First-principles data

compound & space group & system & theory & remark & E$_{surf}$ [J/m^2] \\
\hline
TaWMo$_{2}$ & P4/mmm & (110) surface, 4.5 Å thick film & DFT-LDA & doubtful: it includes the strain energy of another functional's geometry & 3.4 \\
Fe3PdNi6 & P21/m & (100) surface, 12.6 Å film & hybrid DFT (HSE06) & doubtful: it includes the strain energy of another functional's geometry & 1.8 \\
Sc$_{3}$PtGa$_{5}$ & P$\bar{6}$2m & (10$\bar{1}$0) surface, 22.9 Å thick film & DFT (PBEsol) & - & 1.6 \\
Hf$_{2}$AlSi$_{2}$ & Immm & (100) surface, 3.8 Å thick film & DFT-LDA & doubtful: it includes the strain energy of another functional's geometry & 2.0 \\
Rh$_{2}$CuAl$_{8}$ & C2/m & (010) surface, 13.6 Å thick film & DFT (r2SCAN) & - & 1.1 \\
BaCuBiAs & P4/nmm & (100) surface, 6.5 Å thick film & vdW-DF2 & doubtful: it includes the strain energy of another functional's geometry & 0.5 \\
Pt$_{2}$CuIn$_{4}$ & R$\bar{3}$m & (11$\bar{2}$0) surface, 6.4 Å thick film & DFT-LDA & doubtful: it includes the strain energy of another functional's geometry & 1.2 \\
Sc4RhAu2Ag & R-3m & (11-20) surface, 4.7 Å film & DFT (PBEsol) & - & 1.2 \\
FeCo$_{5}$ & P4/mmm & (110) surface, 6.9 Å thick film & TM & doubtful: it includes the strain energy of another functional's geometry & 3.0 \\
ScGaAl$_{2}$O$_{6}$ & P$\bar{3}$m1 & (10$\bar{1}$0) surface, 10.9 Å thick film & MACE-MPA-0 (machine-learned potential) & - & 1.1 \\
Ni5Ge & Cmme & (110) surface, 8.1 Å film & DFT (PBEsol) & - & 2.0 \\
LaScPt$_{2}$Ge$_{2}$ & P$\bar{3}$m1 & (10$\bar{1}$0) surface, 15.1 Å thick film & PET-OMat-S (machine-learned potential) & - & 1.5 \\
Hf$_{5}$TiN$_{5}$ & C2/m & (100) surface, 14.1 Å thick film & hybrid DFT (HSE06) & doubtful: it includes the strain energy of another functional's geometry & 2.9 \\
zirconium disilicide (ZrSi$_{2}$) & Cmcm & (100) surface, 5.5 Å thick film & DFT (r2SCAN) & - & 2.1 \\
ordered Sr$_{0.2}$Ca$_{0.8}$O & C2/m & (010) surface, 3.4 Å thick film & SevenNet-0 (machine-learned potential) & - & 1.0 \\
Ba$_{2}$GaAsP & Pmmn & (100) surface, 6.4 Å thick film & DFT (r2SCAN) & - & 0.5 \\
LiAgC$_{2}$ & P$\bar{6}$m2 & (11$\bar{2}$0) surface, 7.5 Å thick film & DFT (r2SCAN) & - & 0.3 \\
cesium bromodiiodide (CsI$_{2}$Br) & Pnma & (001) surface, 9.7 Å thick film & r2SCAN+SOC & doubtful: it includes the strain energy of another functional's geometry & 0.1 \\
NiAu4 & I4/m & (101) surface, 10.0 Å film & EAM (force field) & - & 1.3 \\
HfTaAg & P4/nmm & (110) surface, 14.4 Å thick film & DFT (PBEsol) & - & 2.0 \\
SrLaCo & Cmcm & (001) surface, 7.9 Å thick film & hybrid DFT (HSE06) & doubtful: it includes the strain energy of another functional's geometry & 0.5 \\
ordered Ca$_{3}$Ga$_{0.5}$Al$_{0.5}$ & I4/mmm & (100) surface, 7.9 Å thick film & hybrid DFT (HSE06) & doubtful: it includes the strain energy of another functional's geometry & 0.6 \\
Al2PAs & I-42d & (110) surface, 7.9 Å film & DFT (r2SCAN) & - & 0.9 \\
ordered PtGe$_{0.5}$Sn$_{0.5}$ & Pmmn & (001) surface, 13.7 Å thick film & BLYP & doubtful: it includes the strain energy of another functional's geometry & 0.4 \\